crystal & symmetry & system & functional & substitution energy [eV] \\
\hline
ThRh2Si2 & I4/mmm & Bi substituting for Si, 1 in 10 & r2SCAN+rVV10 & 2.53 \\